HSE06 hybrid DFT predicts that Bi on the La site in La–Al–O glass (20 at.% La, 20 at.% Al and 60 at.% O) (averaged over sites) (remark: this method missed its lab check; a learned potential made the glass; only 3 of 6 sites gave a value; often inside a band) has a vertical level above valence band (charge 0 to -1) of 5.58 eV and a vertical level below conduction band (charge 0 to -1) of -0.33 eV.
r²SCAN+rVV10 gives amorphous Si66Ca34 oxynitride with 19% N (remark: a learned potential made the glass; this method failed its lab check; its conductivities tend to be low) a Allen-Feldman thermal conductivity (100 K) of 0.446 W/(m K), a Allen-Feldman thermal conductivity (150 K) of 0.621 W/(m K), a Allen-Feldman thermal conductivity (200 K) of 0.738 W/(m K), a Allen-Feldman thermal conductivity (250 K) of 0.820 W/(m K), a Allen-Feldman thermal conductivity (400 K) of 0.961 W/(m K) and a Allen-Feldman thermal conductivity (500 K) of 1.01 W/(m K).
r²SCAN+rVV10 gives silicon aluminum hafnium oxynitride glass (Al/(Si+Al+Hf) = 0.35, Hf/(Si+Al+Hf) = 0.29, N/(N+O) = 0.2) (remark: a learned potential made the glass) a mean Born charge (Al) of 2.86 e, a mean Born charge (Hf) of 4.52 e, a mean Born charge (N) of -2.38 e, a mean Born charge (O) of -2.04 e and a mean Born charge (Si) of 3.31 e.
r²SCAN with HSE06's shift gives amorphous Sn55In26Al19 oxide (remark: a learned potential made the glass) a calculated Tauc gap of 2.473 eV and a refractive index at 633 nm of 2.033.
HSE06 hybrid DFT gives Au on the Si site in silicon-nitrogen glass (42.9 at.% Si and 57.1 at.% N) (averaged over sites) (remark: this method missed its lab check in oxides; a learned potential made the glass) a vertical level above valence band (charge -2 to -3) of 3.76 eV, a vertical level below conduction band (charge -2 to -3) of 0.46 eV, a vertical level above valence band (charge -3 to -2) of 1.80 eV and a vertical level below conduction band (charge -3 to -2) of 2.50 eV.
r²SCAN+D3 predicts that amorphous Ge24Sb23Te53 (remark: a learned potential made the glass) has a formation energy of 0.025 eV/atom.
r²SCAN+rVV10 gives Sb0.16S0.84 glass (remark: a learned potential made the glass) a density of 2.83 g/cm³.
r²SCAN+rVV10 predicts that Si0.95Li0.05O1.93 glass (remark: a learned potential made the glass) has a density of 2.25 g/cm³.
HSE06 hybrid DFT gives N in an interstitial position in Al–Mg–O glass (28.6 at.% Al, 14.3 at.% Mg and 57.1 at.% O) (averaged over sites) (remark: this method missed its lab check; a learned potential made the glass; only 1 of 6 sites gave a value) a vertical level above valence band (charge -1 to -2) of 4.81 eV and a vertical level below conduction band (charge -1 to -2) of 0.19 eV.
r²SCAN+rVV10 gives Hf0.65Mg0.18Al0.17O1.735 glass (remark: a learned potential made the glass) a mean Born charge (Al) of 2.95 e, a mean Born charge (Hf) of 4.82 e, a mean Born charge (Mg) of 2.18 e and a mean Born charge (O) of -2.32 e.
r²SCAN+rVV10 predicts that Ge0.43Si0.24Se0.33 glass (remark: a learned potential made the glass; this method failed its lab check; its conductivities tend to be low) has a Allen-Feldman thermal conductivity (100 K) of 0.214 W/(m K), a Allen-Feldman thermal conductivity (150 K) of 0.235 W/(m K), a Allen-Feldman thermal conductivity (200 K) of 0.244 W/(m K), a Allen-Feldman thermal conductivity (250 K) of 0.249 W/(m K), a Allen-Feldman thermal conductivity (400 K) of 0.255 W/(m K) and a Allen-Feldman thermal conductivity (500 K) of 0.256 W/(m K).
r²SCAN+rVV10 predicts that Zr0.39La0.22Si0.2Y0.19O1.795 glass (remark: a learned potential made the glass) has a harmonic heat capacity (500 K) of 0.525 J/(g K) and a harmonic heat capacity (600 K) of 0.544 J/(g K).